BH2OC(CH3)(CHC(CH3)(O)) adsorbed on Mo(321)
functional: detailed balance with unit sticking on optB88-vdW//rev-vdW-DF2
remark: the same calculation in rev-vdW-DF2 missed its lab check on binding energies
log10 of the desorption rate constant in s⁻¹ (200 °C): -17.5
log10 of the desorption rate constant in s⁻¹ (300 °C): -11.1
log10 of the desorption rate constant in s⁻¹ (400 °C): -6.6

Pt(111) with adsorbed CH₂CHOH
functional: detailed balance with unit sticking on RPBE//rev-vdW-DF2
remark: the same calculation in rev-vdW-DF2 missed its lab check on binding energies
log10 of the desorption rate constant in s⁻¹ (200 °C): 11.8
log10 of the desorption rate constant in s⁻¹ (300 °C): 12.8
log10 of the desorption rate constant in s⁻¹ (400 °C): 13.4

PH3 adsorbed on Mo/N-terminated β-Mo2N(001)
functional: detailed balance with unit sticking on RPBE//rev-vdW-DF2
remark: the same calculation in rev-vdW-DF2 missed its lab check on binding energies
log10 of the desorption rate constant in s⁻¹ (200 °C): 8.8
log10 of the desorption rate constant in s⁻¹ (300 °C): 9.9
log10 of the desorption rate constant in s⁻¹ (400 °C): 10.6

SiHF₃(ads) on the mixed Mo–Si termination of tetragonal MoSi₂(110)
functional: detailed balance with unit sticking on rev-vdW-DF2
remark: this method missed its lab check on binding energies
log10 of the desorption rate constant in s⁻¹ (200 °C): 4.7
log10 of the desorption rate constant in s⁻¹ (300 °C): 6.7
log10 of the desorption rate constant in s⁻¹ (400 °C): 8.0

Ir(111) with adsorbed CF₂O
functional: detailed balance with unit sticking on r²SCAN+rVV10//rev-vdW-DF2
remark: the same calculation in rev-vdW-DF2 missed its lab check on binding energies
log10 of the desorption rate constant in s⁻¹ (200 °C): 9.6
log10 of the desorption rate constant in s⁻¹ (300 °C): 11.0
log10 of the desorption rate constant in s⁻¹ (400 °C): 11.9

WF3 adsorbed on W(110)
functional: detailed balance with unit sticking on RPBE//rev-vdW-DF2
remark: the same calculation in rev-vdW-DF2 missed its lab check on binding energies
log10 of the desorption rate constant in s⁻¹ (200 °C): -25.9
log10 of the desorption rate constant in s⁻¹ (300 °C): -18.2
log10 of the desorption rate constant in s⁻¹ (400 °C): -12.9

Al(N(CH3)2)(CH3)2 adsorbed on Al-terminated Al3Ti(110)
functional: detailed balance with unit sticking on r²SCAN+rVV10//rev-vdW-DF2
remark: the same calculation in rev-vdW-DF2 missed its lab check on binding energies; some starts fell apart, so it may be short-lived
log10 of the desorption rate constant in s⁻¹ (200 °C): 0.1
log10 of the desorption rate constant in s⁻¹ (300 °C): 3.5
log10 of the desorption rate constant in s⁻¹ (400 °C): 5.8

adsorbed CH₃NH₂ on Si-terminated C54-TiSi₂(111)
functional: detailed balance with unit sticking on optB88-vdW//rev-vdW-DF2
remark: the same calculation in rev-vdW-DF2 missed its lab check on binding energies
log10 of the desorption rate constant in s⁻¹ (200 °C): 8.7
log10 of the desorption rate constant in s⁻¹ (300 °C): 10.0
log10 of the desorption rate constant in s⁻¹ (400 °C): 11.0

AlH3(N(CH3)3) adsorbed on Al/Rh-terminated RhAl(110)
functional: detailed balance with unit sticking on optB88-vdW//rev-vdW-DF2
remark: the same calculation in rev-vdW-DF2 missed its lab check on binding energies
log10 of the desorption rate constant in s⁻¹ (200 °C): -14.4
log10 of the desorption rate constant in s⁻¹ (300 °C): -9.0
log10 of the desorption rate constant in s⁻¹ (400 °C): -5.1

Ru(tmm)(CO)3 adsorbed on Ru(10-11), tmm: trimethylenemethane
functional: detailed balance with unit sticking on RPBE//rev-vdW-DF2
remark: the same calculation in rev-vdW-DF2 missed its lab check on binding energies
log10 of the desorption rate constant in s⁻¹ (200 °C): 0.5
log10 of the desorption rate constant in s⁻¹ (300 °C): 3.8
log10 of the desorption rate constant in s⁻¹ (400 °C): 6.1

SiH3OCH(CH2N(CH3)2)(CH3) adsorbed on Ni-terminated δ-Ni2Si(100) (axes b < a < c)
functional: detailed balance with unit sticking on r²SCAN+rVV10//rev-vdW-DF2
remark: the same calculation in rev-vdW-DF2 missed its lab check on binding energies; some starts fell apart, so it may be short-lived
log10 of the desorption rate constant in s⁻¹ (200 °C): -17.7
log10 of the desorption rate constant in s⁻¹ (300 °C): -11.2
log10 of the desorption rate constant in s⁻¹ (400 °C): -6.7

AlFI₂ adsorbed on the Al/Ni termination of NiAl(110)
functional: detailed balance with unit sticking on optB88-vdW//rev-vdW-DF2
remark: the same calculation in rev-vdW-DF2 missed its lab check on binding energies; a bond is so stretched that an adsorbate may be little more than its pieces; some starts fell apart, so it may be short-lived
log10 of the desorption rate constant in s⁻¹ (200 °C): -4.3
log10 of the desorption rate constant in s⁻¹ (300 °C): -0.6
log10 of the desorption rate constant in s⁻¹ (400 °C): 2.0

Al(N(CH3)2)2(CH3) adsorbed on Al-terminated Al3Ta(110)
functional: detailed balance with unit sticking on optB88-vdW//rev-vdW-DF2
remark: the same calculation in rev-vdW-DF2 missed its lab check on binding energies
log10 of the desorption rate constant in s⁻¹ (200 °C): -9.4
log10 of the desorption rate constant in s⁻¹ (300 °C): -4.2
log10 of the desorption rate constant in s⁻¹ (400 °C): -0.5

AlCl₃ on Al-terminated RuAl(100)
functional: detailed balance with unit sticking on RPBE//rev-vdW-DF2
remark: the same calculation in rev-vdW-DF2 missed its lab check on binding energies
log10 of the desorption rate constant in s⁻¹ (200 °C): 0.0
log10 of the desorption rate constant in s⁻¹ (300 °C): 2.9
log10 of the desorption rate constant in s⁻¹ (400 °C): 4.9

CpH adsorbed on Si-terminated HfSi(210) (axes b < c < a)
functional: detailed balance with unit sticking on rev-vdW-DF2
remark: this method missed its lab check on binding energies
log10 of the desorption rate constant in s⁻¹ (200 °C): 5.9
log10 of the desorption rate constant in s⁻¹ (300 °C): 7.9
log10 of the desorption rate constant in s⁻¹ (400 °C): 9.4

MoCl₃ on Si-terminated Mo₅Si₃(110)
functional: detailed balance with unit sticking on RPBE//rev-vdW-DF2
remark: the same calculation in rev-vdW-DF2 missed its lab check on binding energies
log10 of the desorption rate constant in s⁻¹ (200 °C): -14.8
log10 of the desorption rate constant in s⁻¹ (300 °C): -9.0
log10 of the desorption rate constant in s⁻¹ (400 °C): -4.9

C2H4 adsorbed on Al/Co-terminated CoAl(110)
functional: detailed balance with unit sticking on optB88-vdW//rev-vdW-DF2
remark: the same calculation in rev-vdW-DF2 missed its lab check on binding energies
log10 of the desorption rate constant in s⁻¹ (200 °C): 4.0
log10 of the desorption rate constant in s⁻¹ (300 °C): 6.3
log10 of the desorption rate constant in s⁻¹ (400 °C): 7.8

AlCpCl2 adsorbed on Al/Sc-terminated Al3Sc(111)
functional: detailed balance with unit sticking on optB88-vdW//rev-vdW-DF2
remark: the same calculation in rev-vdW-DF2 missed its lab check on binding energies; some starts fell apart, so it may be short-lived
log10 of the desorption rate constant in s⁻¹ (200 °C): -4.3
log10 of the desorption rate constant in s⁻¹ (300 °C): -0.6
log10 of the desorption rate constant in s⁻¹ (400 °C): 2.0

Co(0001) with adsorbed CH₄
functional: detailed balance with unit sticking on rev-vdW-DF2
remark: this method missed its lab check on binding energies
log10 of the desorption rate constant in s⁻¹ (200 °C): 11.5
log10 of the desorption rate constant in s⁻¹ (300 °C): 11.5
log10 of the desorption rate constant in s⁻¹ (400 °C): 11.5

Mo(N(CH₃)₂)4/Mo₃Si(110) (Si-terminated)
functional: detailed balance with unit sticking on r²SCAN+rVV10//rev-vdW-DF2
remark: the same calculation in rev-vdW-DF2 missed its lab check on binding energies; an adsorbed state has a lower form, perhaps behind a barrier
log10 of the desorption rate constant in s⁻¹ (200 °C): 3.9
log10 of the desorption rate constant in s⁻¹ (300 °C): 6.3
log10 of the desorption rate constant in s⁻¹ (400 °C): 7.9

Rh(211) with adsorbed CH₃
functional: detailed balance with unit sticking on r²SCAN+rVV10//rev-vdW-DF2
remark: the same calculation in rev-vdW-DF2 missed its lab check on binding energies; the slab's lower magnetic state isn't used
log10 of the desorption rate constant in s⁻¹ (200 °C): -8.5
log10 of the desorption rate constant in s⁻¹ (300 °C): -4.2
log10 of the desorption rate constant in s⁻¹ (400 °C): -1.2

Cu(111) with adsorbed SiH₃I
functional: detailed balance with unit sticking on rev-vdW-DF2
remark: this method missed its lab check on binding energies
log10 of the desorption rate constant in s⁻¹ (200 °C): 9.5
log10 of the desorption rate constant in s⁻¹ (300 °C): 10.7
log10 of the desorption rate constant in s⁻¹ (400 °C): 11.5

H₂O adsorbed on the Al/Ir termination of IrAl(110)
functional: detailed balance with unit sticking on rev-vdW-DF2
remark: this method missed its lab check on binding energies
log10 of the desorption rate constant in s⁻¹ (200 °C): 9.5
log10 of the desorption rate constant in s⁻¹ (300 °C): 10.4
log10 of the desorption rate constant in s⁻¹ (400 °C): 11.1

HI adsorbed on the Co/Si termination of CoSi(100)
functional: detailed balance with unit sticking on r²SCAN+rVV10//rev-vdW-DF2
remark: the same calculation in rev-vdW-DF2 missed its lab check on binding energies; the slab's lower magnetic state isn't used
log10 of the desorption rate constant in s⁻¹ (200 °C): 6.2
log10 of the desorption rate constant in s⁻¹ (300 °C): 7.7
log10 of the desorption rate constant in s⁻¹ (400 °C): 8.7